DFT results

Compound  Space group  System  Theory  Remark  Result
Ga5As4Sb  #160  (11-20) surface plane, film thickness 6.1 Å  WC  -  E_vac − E_CBM 4.72 eV
AgPd2AuSn2  #164  -  PBEsol  -  volume 17.6 Å^3/atom
ScInN2  #156  (11-20) surface plane, film thickness 7.1 Å  LDA  -  ionization energy 4.75 eV
RbNaTiF6  F-43m  -  PBE  -  volume 17.1 Å^3/atom
Re3N  P-6m2  (11-20) surface, 7.0 Å film  PBEsol  -  density of states N(E) averaged over approximately EF ± 0.2 eV 0.781 states/eV per atom
MgGeTi2O6  #146  -  PBEsol  doubtful: the cell and its end members may not have kept one structure  energy relative to the composition-weighted average of MgTiO3 and GeTiO3 in their R-3 forms 68.28 meV atom⁻¹
aluminum monosulfide  -  Cd on the Al site (CdAl) in a sheet, 1 in every 18 substituted  HSE06  doubtful  E_vac − E_CBM 5.26 eV
Al8As7P  #156  -  PBEsol  -  conduction-band effective mass 0.30 m0
Hg2STe  Pmn21  -  MACE-MPA-0 (machine-learned potential)  -  volume 32.0 Å^3/atom
GaAlSb2  #160  (11-20) surface plane, film thickness 8.7 Å  PBE+D3(BJ)  doubtful: it includes the strain energy of another functional's geometry  surface energy σ 0.73 J m⁻²
HfTiCu2Ge2  #107  (100) surface plane, film thickness 7.4 Å  RPBE  -  density of states N(E) averaged over approximately EF ± 0.2 eV 0.608 states/eV per atom
TiNiSi2  #59  -  PET-OMat-S (machine-learned potential)  -  bulk modulus B0 139 GPa
A15 Mo3Al  #223  Hg on the Al site (HgAl), 1 in every 8 substituted  PBE  doubtful: it includes the strain energy of another functional's geometry  substitution energy E_sub 2.65 eV
TaNbC2  #123  neutral antisite Nb on the Ta sublattice (NbTa), 32-site supercell, all Δμ = 0 relative to the elemental phases  MACE-MPA-0 (machine-learned potential)  -  formation energy E_f 0.15 eV
Li2CdGeO4  C2221  neutral O vacancy (next to 1 Ge), 32-atom cell  HSE06@PBE  -  calculated largest energy gap near the Fermi level 3.417 eV; calculated ε(lowest unoccupied) − ε(highest occupied) 3.417 eV
Hf3Ge2  #127  -  PET-OMat-S (machine-learned potential)  -  volume 19.0 Å^3/atom
Li2AgCl3  #71  -  HSE06  -  calculated minimum direct band gap 5.306 eV
SiH  #164  sheet, layer count 4  HSE06@PBE  -  calculated minimum direct band gap 2.922 eV
Zn2SSe  #160  (11-20) surface plane, film thickness 3.9 Å  PBEsol  -  average distance from each atom to its closest neighbor 2.278 Å; film thickness measured between the outermost atomic centers 2.490 Å; separation of the closest pair of atoms 2.240 Å
RhPt  #166  neutral interstitial H atom (H_{i}), Pt-rich case, periodic cell with 32 atoms  PBE  doubtful: it includes the strain energy of another functional's geometry  formation energy E_f 0.70 eV
Ge7Si  #160  Al on the Ge site (AlGe) (site 3 of 7), 1 in every 28 substituted  r2SCAN  doubtful  substitution energy E_sub 0.29 eV
Sn2HfGe3Si2O16  #25  -  HSE06@PBE  -  calculated VBM–CBM gap 3.64 eV
Ta3VO10  #6  -  PBE0  -  calculated largest energy gap near the Fermi level 3.690 eV; calculated ε(lowest unoccupied) − ε(highest occupied) 3.690 eV
Ge2SiN4  Fd-3m  neutral Si-on-Ge antisite, 28-atom cell, from the pure elements  LDA  doubtful: it includes the strain energy of another functional's geometry  formation energy E_f -2.46 eV